According to r²SCAN+rVV10, Zr-doped 2H-WSe2 (P63/mmc) with 4.17% of W sites substituted (6.7×10²⁰ cm⁻³) (layered bulk crystal, neutral dopants repeated periodically, lattice constants of the undoped crystal (r2SCAN+rVV10), site symmetry -6m2) (remark: not checked against measurements) has a mean NN distance d_NN of Zr of 2.630 Å, a Zr off-center displacement of 0.00 Å and a mean nearest-neighbour distance at the substitution site in the pristine host of 2.533 Å. According to rev-vdW-DF2, cyclo[C(CHCH2)CCHCHCH] adsorbed on Al-terminated NiAl(100) has a net adsorbate charge (Bader partitioning of the electron density) of -2.86 e, a Δφ on adsorption at 1.0 nm² per adsorbate of -0.18 eV and a highest-frequency harmonic mode of the adsorbate of 3113 cm⁻¹. At the r²SCAN on r²SCAN+rVV10 geometries level, free-standing rs-AlN(110) (bulk space group Fm-3m, thickness of 10 cation layers) (2×2 slab, coverage of 5 H2O per 46 Å² on each face) (remark: not checked against measurements) shows an E_rel (refs. bulk P63mc WZ and free H2O, 0 K) of -66.5 meV per cation and a ΔE_parent−wz with bulk wurtzite (P63mc) as reference of 331.0 meV per cation. According to rev-vdW-DF2, Rh(CH2CHCH2) adsorbed on Si-terminated MnP-type RhSi(011) (axes b < a < c) precovered with 6.3 Cl per nm² (simulation cell of 1.58 nm² in the surface plane) has a net adsorbate charge (Bader partitioning of the electron density) of -0.27 e, an adsorption-induced work function change of -0.31 eV and a highest-frequency harmonic mode of the adsorbate of 3125 cm⁻¹. At the harmonic transition-state theory on RPBE//rev-vdW-DF2 level, HCOOH* → COOH* + H* on EtCp-precovered Mo(110) (2.3 EtCp/nm²) (simulation cell of 1.75 nm² in the surface plane) (remark: the barrier may be far too high, as the path may not begin at the reactant's lowest pose; any barrier to entering the layer is left out) shows a log₁₀ of the reaction probability per gas-surface collision at 300 °C, without blocking by the layer of -6.0. According to hybrid DFT (HSE06), Ga_Al near the Al2O3/cation-terminated In0.5Ga0.5As(001) interface (6.0 Å into the amorphous Al2O3 from interface 2, the lower cation-terminated (001) face of In0.5Ga0.5As against Al2O3, at a site bonded to 5 O) (remark: one site in one model; shallow levels aren't counted) has a charge state with the lowest formation energy at every Fermi level in the In0.5Ga0.5As gap of 0.00 e. According to hybrid DFT (HSE06), the chlorine-on-oxygen substitutional defect in Ga2O3 (amorphous) (at an O site with original Ga–O bond lengths of 1.86, 1.86 and 1.91 Å) (remark: a learned potential made the glass; not checked against measurements; one site in one model) has a Fermi level, counted upwards from the conduction band minimum, at which the ion takes two electrons and parts into a neutral O vacancy and a distant ion (charge +1) of -0.52 eV. At the DFT (PBEsol) level, the band of the O-H stretch of OH bonded to two Zn (one mode per cell) at the reacting site before the step O-H* + SiH3(NiPr2) → O-SiH3* + HNiPr2 on a-InGaZnO4 with 6.9 surface OH sites per nm² (lateral cell size 1.2 nm²) (remark: one small patch, and a learned potential made the glass) shows a d_avg of the bonds involved in the stretching mode of 0.976 Å. According to B3LYP-D4/C-PCM, the second transition state in the aqueous cleavage of the Ge-N bond of GeF3-NH2 (a cluster model of the oxidised surface of a nitride of Ge) by HF with H3O⁺ (3 further explicit waters, etchant at 1 mol/L, its parts already together, associative path; at this point: H transfer) has a Ge–N distance to the leaving group of 1.862 Å and an imaginary-mode frequency ν_i (magnitude) of 592 cm⁻¹. According to PBEsol on r²SCAN geometries, an extra Ir atom in amorphous SiOₓ with x = 1.75 (charge +3, Fermi level at mid-gap, mean over cells' lowest sites) (remark: not checked against measurements; the glass is a bond-switching model) has a solution energy with bulk iridium as the reference state of 8.24 eV and an insertion energy relative to an isolated Ir atom of -0.13 eV. At the RPBE//rev-vdW-DF2 level, cyclo[C(CH3)(SiI2)CHCHCHCH](ads) → MeCp(ads) + SiI2(ads) on HfSi(210) with Si termination (b < c < a setting) (remark: not checked against measurements) shows a reaction energy at infinite separation of the adsorbed species of -1.00 eV. According to DFT (r2SCAN), Si on Hf's site next to Ta on Hf's site in monoclinic HfO2 (P21/c) (charge 0, C1 symmetry, local vibrational mode: the 2nd highest of 2, mainly a stretch of O-Si) (remark: its lab check passed, but had no case like this; may lie within the host's longitudinal optical band) has a harmonic frequency ω of 842 cm⁻¹ and an ω_harm (defect ²⁸Si → ³⁰Si) of 836 cm⁻¹.